Calculated properties

deprotonation of [Sb(OH)5(H2O)] to [Sb(OH)6]⁻ and H⁺ in aqueous solution by ωB97M-V/C-PCM//B3LYP-D4 with no outer waters and a literature proton hydration energy (remark: the same calculation in ωB97M-V/SMD missed its lab check) => −log₁₀ K_a (T = 25 °C) -0.6
loss of O⁻ from BOCl2 on gas-phase electron attachment to leave neutral BCl2 by r²SCAN-D4//ωB97X-D3(BJ) (remark: not checked against measurements) => thermochemical threshold at 0 K 4.38 eV
vitreous Si2N2O, reaction Si-N + NH3 → Si-NH2 + H-N of one molecule with one Si-N bond, one bond picked for low TS energy, r = 1.76 Å, attacked Si coordination: 2 O + 2 N, leaving N coordination: 3 Si (116°, 130° to the bond) by rev-vdW-DF2 on r²SCAN+rVV10 geometries (remark: not checked against measurements; a learned potential made the glass) => energy of the unreacted molecule adjacent to the bond vs. the isolated molecule and guest-free glass 0.03 eV
reaction of Ti(N(CH3)2)2Cl2* with AlCl2* to give Ti(N(CH3)2)2Cl* and AlCl3* on Al-terminated γ-TiAl(110) by rev-vdW-DF2 (remark: this method missed its lab check) => barrier height from the separately adsorbed reactants 0.46 eV